First-principles data

Formula & System & Theory & Remark & Result \\
\hline
free-standing (100) slab of tetragonal (P42/nmc) HfO$_{2}$ with 8 cation layers & indexed on a 3.6 × 3.6 × 5.2 Å cell, at +1.5% biaxial strain, bare & LDA on r2SCAN+rVV10 geometries & not checked against measurements; the film left that phase as it relaxed, and what it became depends on the search & surface excess energy per unit area, averaged over both sides and referenced to the equally strained crystal 1.479 J/m^2; ΔE vs. unstrained bulk m-phase (P21/c) 585.1 meV per cation; absolute electrostatic potential energy difference between the vacuum regions on either side of the slab 0.00 eV \\
free-standing (100) slab of tetragonal (P42/nmc) ZrO$_{2}$ with 8 cation layers & indexed on a 3.6 × 3.6 × 5.2 Å cell, at -1.5% biaxial strain, bare & PBEsol on r2SCAN+rVV10 geometries & not checked against measurements; the film left that phase as it relaxed, and what it became depends on the search & surface excess energy per unit area, averaged over both sides and referenced to the equally strained crystal 1.208 J/m^2; ΔE vs. unstrained bulk m-phase (P21/c) 427.6 meV per cation; absolute electrostatic potential energy difference between the vacuum regions on either side of the slab 0.00 eV \\
free-standing (110) slab of tetragonal (P42/nmc) Hf$_{0.5}$Zr$_{0.5}$O$_{2}$ with 2 cation layers & indexed on a 3.6 × 3.6 × 5.2 Å cell, Hf and Zr in alternate planes, in-plane lattice relaxed, with areas as cut, bare, held to its symmetry & HSE06 on r2SCAN+rVV10 geometries & not checked against measurements; the film left that phase as it relaxed, and what it became depends on the search & slab energy in excess of the bulk crystal divided by the total area of both surfaces 2.672 J/m^2; ΔE vs. bulk monoclinic (P21/c) 2311.7 meV per cation; absolute electrostatic potential energy difference between the vacuum regions on either side of the slab 0.00 eV \\